{"formula": "cadmium mercury selenide (CdHgSe2)", "sg": "P3m1", "case": "+1% biaxial strain in the (0001) plane, other dimensions held", "xc": "HSE06", "calculated band gap [eV]": 0.55}
{"formula": "Pt-Cu-Al compound Pt2CuAl6", "sg": "I4/mmm", "case": "+1.5% biaxial strain in the (001) plane", "xc": "EAM (force field)", "volume [Å³/atom]": 17.1}
{"formula": "iron antimonide (FeSb)", "sg": "P63/mmc", "xc": "WC", "net moment [μB/atom]": 0.55}
{"formula": "Mn-Zn compound MnZn3", "sg": "P-6m2", "xc": "PBEsol", "remark": "not the ground state", "calculated band gap [eV]": 0.00}